Simulation summary

## hexagonal Sc₁₆SeS (space group P6̄2m)
BEEF-vdW results
remark: doubtful: it includes the strain energy of another functional's geometry
energy of mixing ΔE_mix (reference states: Sc₈Se and Sc₈S, both in space group P6̄2m): 1.964 meV/atom